DFT-PBEsol predicts that triclinic CuHg2GaSe2S2 (P1, No. 1) has a volume of 23.1 Å³/atom.

PET-OMat-S (machine-learned potential) gives hexagonal intermetallic SrPdAg (P-6m2, No. 187) a volume of 25.6 Å³/atom.

HISS gives rhombohedral intermetallic NiCuAl2 (R3m, No. 160) a volume of 12.8 Å³/atom.

DFT-HSE06 gives cubic intermetallic MgScCu2 (Fm-3m, No. 225) a volume of 16.5 Å³/atom.

BEEF-vdW gives tetragonal intermetallic Y3PdAg2 (P4/mmm, No. 123) a volume of 23.7 Å³/atom.

DFT-r2SCAN gives Pb2GeSn (Pmm2) (at 1.5 GPa) a volume of 34.0 Å³/atom.

DFT-r2SCAN predicts that monoclinic BaHOAt (C2/m, No. 12) has a volume of 29.1 Å³/atom.

DFT-PBEsol gives orthorhombic magnesium zinc telluride Mg2ZnTe3 (Cmc2_1, No. 36) a volume of 31.5 Å³/atom.